amorphous SiO$_2$ with 4.1×10¹⁴ OH/cm², reaction O-H* + MoO2Cl2 → O-MoO2Cl* + HCl at a full inhibitor layer of butanoic acid (bound by nPrCOOH + OH* → C4H7O2* + H2O; 3.4 per nm²), less one molecule per cell,, 10 Pa gas pressure, 1.45 nm² cell | transition-state theory on ωB97M-V//r2SCAN+rVV10 (remark: not checked against measurements; one patch of a glass that a learned potential made; the slab has a lower form; with estimated vibrations) | log10 of the net rate per site in s⁻¹ at 250 °C, for this reaction in the absence of competing ones 2.3 | log10 of the net rate per site in s⁻¹ at 400 °C, for this reaction in the absence of competing ones 1.6 | log10 of the net rate per site in s⁻¹ at 550 °C, for this reaction in the absence of competing ones 1.2
clean (110) surface of tungsten, reaction iPrOH → C3H7O* + H* (by C-H scission; iPrOH = isopropanol), 10 Pa gas pressure, 1.13 nm² cell | transition-state theory on r2SCAN+rVV10 (remark: this method missed its lab check on sticking probabilities; a lower path may exist; assumes that the H is carried off; with estimated vibrations) | log10 of the net rate per site in s⁻¹ at 150 °C, for this reaction in the absence of competing ones 4.5 | log10 of the net rate per site in s⁻¹ at 250 °C, for this reaction in the absence of competing ones 4.5 | log10 of the net rate per site in s⁻¹ at 350 °C, for this reaction in the absence of competing ones 4.4 | log10 of the net rate per site in s⁻¹ at 450 °C, for this reaction in the absence of competing ones 4.3